LC-ωPBE-D3(BJ)/SMD//B3LYP-D4 gives the wet-etch step in which aqueous OH⁻ breaks the Al-N bond of the AlN cluster model Al(OH)2(H2O)-NH2 (3 additional explicit water molecules, 1 M etchant, hydrolysis) (remark: this method missed its lab check; the change with temperature is unreliable; the metal has fewer neighbors than in many solids, so may react far more easily than its film; the metal may hold too few waters; ωB97M-V's barriers on metals are below measured ones) a log10 of the Eyring rate constant per bond (s⁻¹) at 80 °C and 1 M etchant of 11.6.
DLPNO-CCSD(T)/CBS//B3LYP-D4 plus ωB97M-V/SMD solvation predicts that the aqueous cleavage of the Si-Si bond of SiH3-SiH3 (a cluster model of silicon) by HF (no further explicit waters, etchant at 1 mol/L, direct path with no adduct) (remark: this method missed its lab check; the change with temperature is unreliable) has a log10 of the Eyring rate constant per bond (s⁻¹) at 80 °C and 1 M etchant of -17.7.
ωB97M-V/C-PCM//B3LYP-D4 predicts that the aqueous cleavage of the Si-As bond of SiH2(OH)-AsH2 (a cluster model of arsenic-doped silicon) by water (helped by H3PO4) (microsolvated by 3 additional H2O, c(etchant) = 1 mol/L, direct path without an adduct) (remark: this method missed its lab check; the change with temperature is unreliable) has a log10 of the Eyring rate constant per bond (s⁻¹) at 80 °C and 1 M etchant of -3.1 and a log10 of the Eyring rate constant per bond (s⁻¹) at 160 °C and 1 M etchant of -1.9.
PBE0-D3(BJ)/SMD//B3LYP-D4 gives the aqueous cleavage of the Si-O bond of Si(OSi(OH)3)2(OH)-OSi(OH)3 (a cluster model of SiO2) by H3PO4 (associative attack at 1 molar etchant, with 3 more water molecules included explicitly) (remark: this method missed its lab check; the change with temperature is unreliable) a log10 of the Eyring rate constant per bond (s⁻¹) at 80 °C and 1 M etchant of 1.0 and a log10 of the Eyring rate constant per bond (s⁻¹) at 160 °C and 1 M etchant of 0.7.
ωB97M-V/C-PCM//B3LYP-D4 predicts that F⁻-assisted Si–Ge bond oxidation by H2O2 in water for the SiH(GeH3)2-GeH3 cluster model of SiGe (stepwise oxidation mechanism, with 3 additional explicit waters, etchant as a preformed complex at 1 M) (remark: this method missed its lab check; the change with temperature is unreliable; ωB97M-V's barriers for Ge and SiGe are far above those from measured etch rates) has a log10(k_Eyring/s⁻¹) per bond at 80 °C with 1 mol/L pre-associated etchant of -2.9.
r²SCAN-D4/SMD//B3LYP-D4 predicts that the rupture of the Ti–N linkage of Ti(OH)3-NHTi(OH)3, a molecular model of the oxidised titanium nitride surface, by the Cl⁻ anion in aqueous medium (3 extra explicit H2O, [etchant] = 1 M, incoming ligand coordinates to the metal first) (remark: this method missed its lab check; the change with temperature is unreliable; the metal has fewer neighbors than in many solids, so may react far more easily than its film; the metal may hold too few waters; ωB97M-V's barriers on metals are below measured ones; forms with a further bridge, which can be much lower, were left out) has a log10 of the Eyring rate constant per bond (s⁻¹) at 80 °C and 1 M etchant of 9.7.
LC-ωPBE-D3(BJ)/SMD//B3LYP-D4 gives H3PO4-induced splitting of AlCl2(H2O)-PH2 (AlP model cluster) at its Al–P bond under aqueous conditions (3 extra explicit H2O, [etchant] = 1 M, incoming ligand coordinates to the metal first) (remark: this method missed its lab check; the change with temperature is unreliable; the vibrations don't confirm a saddle; the metal has fewer neighbors than in many solids, so may react far more easily than its film; the metal may hold too few waters; ωB97M-V's barriers on metals are below measured ones) a log10 of the Eyring rate constant per bond (s⁻¹) at 80 °C and 1 M etchant of 6.6 and a log10 of the Eyring rate constant per bond (s⁻¹) at 160 °C and 1 M etchant of 7.7.
r²SCAN-D4/SMD//B3LYP-D4 predicts that the aqueous cleavage of the Ge-Si bond of GeH2(SiH3)-SiH3 (a cluster model of SiGe) by HF (4 further explicit waters, etchant at 1 mol/L, direct path with no adduct) (remark: this method missed its lab check; the change with temperature is unreliable; ωB97M-V's barriers for Ge and SiGe are far above those from measured etch rates) has a log10 of the Eyring rate constant per bond (s⁻¹) at 80 °C and 1 M etchant of -12.8.